- bare TiN (100) substrate, N atom (in C2H6N; bonded to 2 C, and to Ti of the surface) of the adsorbed product of the step SiMe2(NMe2)2 → SiMe2(NMe2)* + NMe2*, at a coverage of 0.86/nm²: PBEsol ΔSCF on r2SCAN+rVV10 geometries (remark: its lab check passed, but had no case like this; the product may have lower forms) N 1s binding energy (referenced to the Fermi level, calibrated to one measured line) 397.92 eV, ΔBE(N 1s) vs. the substrate peak 0.49 eV
- RuCl2(CO) adsorbed on Ru(0001) precovered with 5.9 Cl per nm², 1.02 nm² cell: rev-vdW-DF2 (remark: an adsorbed state may be short-lived) Bader charge on the adsorbate (net) -0.38 e, work-function difference between the surface with and without the adsorbate 0.37 eV, harmonic ν_max of the adsorbate 1956 cm-1